| crystal | system | theory | remark | result |
|---|---|---|---|---|
| a-HfO2 with a surface OH coverage of 6.7 per nm² | reaction [C4H9S]* + Y(MeCp)3 → MeCp* + [C4H9S]Y(MeCp)2 (Y(MeCp)3 = tris(methylcyclopentadienyl)yttrium) at a full inhibitor layer of butanethiol (bound by BuSH + OH* → C4H9S* + H2O; 3.3 per nm²), simulation cell cross-section 1.19 nm² | rev-vdW-DF2//r2SCAN+rVV10 | not checked against measurements; from a constrained structure, not a true saddle; one patch of a glass that a learned potential made | apparent activation energy relative to the separated reactants 0.61 eV |
| bare W(110) surface | reaction MoCl5 → MoCl4* + Cl* at a full inhibitor layer of 1,2-ethanedithiol (bound by ethanedithiol → C2H5S2* + ½ H2; 3.4 per nm²), less one molecule per cell,, simulation cell cross-section 1.48 nm² | r2SCAN+rVV10 | not checked against measurements; an unconfirmed saddle; other bonds change too; the inhibitors move aside, over an unknown barrier | apparent activation energy relative to the separated reactants -5.54 eV; reaction barrier from the adsorbed state 0.17 eV; ΔE‡ shift of the TS level by the inhibitor (inhibited − uninhibited, best site on each) 1.22 eV |
| bare Ru(0001) surface | reaction Ru(tmm)(CO)3 → C7H5O3Ru* + H* (by C-H scission; Ru(tmm)(CO)3 = tricarbonyl(trimethylenemethane)ruthenium) at a full inhibitor layer of butyltrihydroxysilane (bound by Si(nBu)(OH)3 → SiC4H11O3* + ½ H2; 5.1 per nm²), simulation cell cross-section 1.57 nm² | optB88-vdW//r2SCAN+rVV10 | not checked against measurements; from a constrained structure, not a true saddle; the inhibitors move aside, over an unknown barrier | apparent activation energy relative to the separated reactants 3.82 eV; reaction barrier from the adsorbed state 4.36 eV; ΔE‡ shift of the TS level by the inhibitor (inhibited − uninhibited, best site on each) 6.55 eV |
| clean TiN (100) facet | reaction Mo(CO)6 → Mo(CO)5* + CO* at a full inhibitor layer of hexafluoroacetylacetone (enol) (bound by Hhfac → C5HO2F6* + ½ H2; 2.8 per nm²), simulation cell cross-section 1.78 nm² | r2SCAN+rVV10 | not checked against measurements; from a constrained structure, not a true saddle | apparent activation energy relative to the separated reactants 4.28 eV; ΔE‡ shift of the TS level by the inhibitor (inhibited − uninhibited, best site on each) 5.36 eV |